| formula | system | functional | remark | result |
|---|---|---|---|---|
| Ag substituting for Ni at the Σ3 (112)[1-10] symmetric tilt grain boundary in CsCl-type NiAl | 1.24 solute atoms per nm² | PBEsol + Landauer transport | the same calculation in r2SCAN missed its lab check on pure metals' clean boundaries; may not be converged | Δγ_GB (specific resistance change from the clean GB) 0.004 fΩ m²; resistance-area product 0.284 fΩ m²; mean probability of electron backscattering at the interface 23.0 %; Landauer conductance per unit area 0.8093 ×10¹⁵ S/m² |
| interstitial C at the asymmetric 48.9° Σ51 (1 -4 0)/(-10 -2 7) grain boundary in bcc Mo | site ranked 90 of 123 from the most stable by a learned potential, 0.81 solute atoms per nm² | PBEsol + Landauer transport | the same calculation in r2SCAN missed its lab check on pure metals' clean boundaries | Δγ_GB (specific resistance change from the clean GB) 0.021 fΩ m²; resistance-area product 1.00 fΩ m²; mean electron reflectance with the (1 -4 0) grain as the incident side 56.8 %; mean electron reflectance with the (-10 -2 7) grain as the incident side 54.6 %; Landauer conductance per unit area 0.5552 ×10¹⁵ S/m² |
| Si at the fcc Cu Σ13(320)[001] STGB | substituting for Cu, 1.45 solute atoms per nm² | LAK + Landauer transport | the same calculation in r2SCAN missed its lab check on pure metals' clean boundaries; may not be converged | Δγ_GB (specific resistance change from the clean GB) 0.079 fΩ m²; resistance-area product 0.199 fΩ m²; mean probability of electron backscattering at the interface 18.8 %; Landauer conductance per unit area 0.9447 ×10¹⁵ S/m² |
| Ta_Al at the Σ5(310)[001] STGB in RuAl (CsCl structure) | 3.55 solute atoms per nm² | LAK + Landauer transport | the same calculation in r2SCAN missed its lab check on pure metals' clean boundaries; the solute hardly binds there; the solute's site lies off the boundary plane; may not be converged | Δγ_GB (specific resistance change from the clean GB) 0.11 fΩ m²; resistance-area product 2.68 fΩ m²; mean probability of electron backscattering at the interface 77.7 %; Landauer conductance per unit area 0.2901 ×10¹⁵ S/m² |
| Mn at the Σ7 (321) symmetric tilt boundary with a [-111] tilt axis in fcc rhodium | substituting for Rh, 1.23 solute atoms per nm² | PBEsol + Landauer transport | the same calculation in r2SCAN missed its lab check on pure metals' clean boundaries; what a magnetic solute adds depends strongly on the functional; may not be converged | Δγ_GB (specific resistance change from the clean GB) 0.030 fΩ m²; resistance-area product 0.536 fΩ m²; mean probability of electron backscattering at the interface 55.2 %; Landauer conductance per unit area 1.029 ×10¹⁵ S/m² |
| O at the asymmetric 77° grain boundary (9 -5 -4 -3)/(-3 8 -5 -7) in hcp Ru | lowest arrangement found, 4.35 solute atoms per nm² | LAK + Landauer transport | the same calculation in r2SCAN missed its lab check on pure metals' clean boundaries | Δγ_GB (specific resistance change from the clean GB) 0.124 fΩ m²; resistance-area product 0.836 fΩ m²; mean electron reflectance with the (9 -5 -4 -3) grain as the incident side 55.4 %; mean electron reflectance with the (-3 8 -5 -7) grain as the incident side 58.8 %; Landauer conductance per unit area 0.6833 ×10¹⁵ S/m² |
| B-doped Σ5 (210)[001] symmetric tilt grain boundary in fcc Ir | interstitial, 3.03 solute atoms per nm² | PBEsol + Landauer transport | the same calculation in r2SCAN missed its lab check on pure metals' clean boundaries; may not be converged | Δγ_GB (specific resistance change from the clean GB) 0.016 fΩ m²; resistance-area product 0.464 fΩ m²; mean probability of electron backscattering at the interface 48.9 %; Landauer conductance per unit area 1.054 ×10¹⁵ S/m² |
| Cu substituting for Al at the asymmetric 31° grain boundary (-5 -3 4)/(-3 2 1) in θ-CuAl2 | lowest arrangement found, 3.63 antisite atoms per nm² | PBEsol + Landauer transport | the same calculation in r2SCAN missed its lab check on pure metals' clean boundaries; includes any change in the boundary's own structure | Δγ_GB (specific resistance change from the clean GB) 0.118 fΩ m² |